Simulation summary

Formula & System & Theory & Remark & I$_{IR}$ per cell (in-plane, x + y) [km/mol] \\
\hline
hydroxylated α-Al$_{2}$O$_{3}$(0001) surface with 15.3 bridging OH groups per nm² & band of the O-H stretch of hydrogen-bonded OH bonded to two Al (the lower in wavenumber of 2 such; one mode per cell) at the reacting site after the step O-H* + (O)2MoF4* → (O)3MoF3* + HF (earlier: MoF6 binds at O-H and loses F as HF, then the grafted group loses F as HF to another O-H), simulation cell of 1.4 nm² & PBEsol & not checked against measurements; the product may have lower forms; rough, from few k-points & 430 \\
amorphous SiO$_{2}$ surface with 4.1 OH groups per nm² & band of the C-C stretch of CH3 bonded to C (mixed with the N-C stretch of CH3 bonded to N; the higher in wavenumber of 2 such; 2 modes per cell) at the reacting site before the step O-H* + (O)2Hf(NEtMe)2* → (O)3Hf(NEtMe)* + HNEtMe (earlier: Hf(NEtMe)4 binds at O-H and loses NEtMe as HNEtMe, then the grafted group loses NEtMe as HNEtMe to another O-H), simulation cell of 1.5 nm² & PBEsol & not checked against measurements; one small patch, and a learned potential made the glass; rough, from few k-points & 2.0 \\